{"compound": "aqueous conversion of [NiF2(H2O)4]⁺ (octahedral, doublet) to [NiF2(H2O)4]⁺ (octahedral, quartet)", "method": "r²SCAN-D4/SMD//B3LYP-D4 with no outer waters", "remark": "not checked against measurements", "standard free energy change ΔG° at 25 °C [kJ mol⁻¹]": 38.0}
{"compound": "one Zr atom on freestanding graphene containing a 55-77 Stone-Wales defect", "system": "at its adsorption site", "method": "r²SCAN+rVV10", "remark": "the atom heals the defect", "Bader charge of Zr [e]": 0.84, "μ_Zr (Hirshfeld) [μ_B]": 2.46, "total magnetisation [μ_B]": 3.25, "shortest Zr-C distance [Å]": 2.47}
{"compound": "an isolated pair of neutral Sc and Ru atoms", "system": "lowest electronic state found, head-on collision, by centre-of-mass energy", "method": "scalar-relativistic Hartree-Fock", "remark": "not checked against measurements", "turning-point distance for a collision energy of 3 eV [Å]": 1.780, "turning-point distance for a collision energy of 10 eV [Å]": 1.480, "turning-point distance for a collision energy of 30 eV [Å]": 1.260, "turning-point distance for a collision energy of 100 eV [Å]": 1.015, "turning-point distance for a collision energy of 300 eV [Å]": 0.803, "turning-point distance for a collision energy of 1000 eV [Å]": 0.584}
{"compound": "indium monophosphide", "space_group": "F-43m", "system": "Frank partial at the edge of an interstitial-type faulted loop, b = 1/3⟨111⟩, line direction ⟨110⟩, stacking fault on (111), lowest-energy core structure found, dislocation dipole array with core separation 21 Å", "method": "dielectric-dependent r²SCAN hybrid on r²SCAN geometries", "remark": "not checked against measurements; the cell has little or no gap, so it may not be converged", "average line energy of the In- and P-terminated dislocation cores, sum of core, elastic strain and fault terms [eV/Å]": 0.891}
{"compound": "bare Co(0001)", "system": "reaction C6H6N* + H2O → aniline + OH* at a full inhibitor layer of aniline (bound by aniline → C6H6N* + ½ H2; 2.0 per nm²), 1.47 nm² cell", "method": "RPBE//r²SCAN+rVV10", "remark": "r2SCAN+rVV10 missed its lab check on layers' densities and losses; the reference surface isn't in its lowest form", "final-state energy with products adsorbed, relative to reactants at infinite separation [eV]": -0.10, "E(separated products) − E(separated reactants) [eV]": -1.03, "energy cost of desorbing the volatile by-product [eV]": -0.92}
{"compound": "bcc-W(001)/Cl/bcc-W(001) with an interfacial Cl areal density of 8.3 nm⁻²", "system": "layers listed bottom to top, close-packed directions aligned", "method": "PBEsol + SOC + Landauer transport", "remark": "the same calculation in r2SCAN missed its lab check on sharp joins of pure metals; an idealized interface", "specific resistance (resistance × area) [fΩ m²]": 1.98, "mean electron reflection probability [%]": 61.9, "Landauer conductance per unit area [×10¹⁵ S/m²]": 0.3126}
{"compound": "EtSH adsorbed on bare Si(100), with buckled dimers (p(2×2))", "system": "associative (non-dissociative) adsorption at 0.85 nm⁻²", "method": "CCSD(T)-corrected RPA+rSE//r²SCAN+rVV10", "remark": "this method missed its lab check; at best metastable, as a reacted form is lower in r2SCAN+rVV10", "binding energy to the surface (negative if bound) [eV]": -1.33}
{"compound": "gas-phase reaction MoO2Br2 + cyclo[OSiH2OSiH2OSiH2OSiH2] → MoO2(OSiH2OSiH2OSiH2OSiH2Br)Br", "system": "second reactant: a molecular model of a siloxane ring of four Si; surface modeled: silica", "method": "ωB97M-V//ωB97X-D3(BJ)", "Eckart κ(T) for the highest transition state at T = 100 °C": 1, "Eckart κ(T) for the highest transition state at T = 200 °C": 1, "Eckart κ(T) for the highest transition state at T = 300 °C": 1, "Eckart κ(T) for the highest transition state at T = 400 °C": 1}
{"compound": "Ga(NEt2)3 adsorbed on hydroxylated α-Al2O3(0001), with 15.3 bridging OH per nm²", "system": "coverage 0.73 per nm², intact", "method": "RPBE-D3//r²SCAN+rVV10", "remark": "not checked against measurements; counts from the monomer, though the vapour can be largely dimers; a bond of the surface opens", "binding energy to the surface (negative if bound) [eV]": -1.29}
{"compound": "step from cyclo[CH(O)CHCHCHCHCH]* and O* (initial state) to cyclo[CCHCH(O)CHCHCH]* and OH* (final state) on the Mo(321) facet", "method": "rev-vdW-DF2", "r(C···H) of the scissile bond in the transition structure [Å]": 1.59, "hydrogen-oxygen distance in the activated complex (bond being formed) [Å]": 1.12, "abs(ν_imag) at the TS, rigid slab [1/cm]": 747, "net Bader charge of the adsorbate at the transition state [e]": -2.55, "change in forward activation energy on including zero-point energy [eV]": -0.15}
{"compound": "the aqueous cleavage of the Si-N bond of Si(CH3)2(NH2)-NHSiH3 (a cluster model of SiCN) by F⁻", "system": "3 further explicit waters, etchant at 1 mol/L, associative path", "method": "ωB97M-V/SMD//B3LYP-D4", "remark": "this method missed its lab check; the change with temperature is unreliable; ωB97M-V's Si-N barriers are far below those from measured etch rates", "free energy of activation ΔG_act (80 °C, max. rise from reactants or any prior minimum) [kJ mol⁻¹]": 110.1, "log10 of the Eyring rate constant per bond (s⁻¹) at 80 °C and 1 M etchant": -3.4}
{"compound": "aqueous [GeF4(H2O)2]", "system": "octahedral, singlet", "method": "B3LYP-D4/C-PCM with no outer waters", "highest vibrational wavenumber in the harmonic approximation [1/cm]": 3771}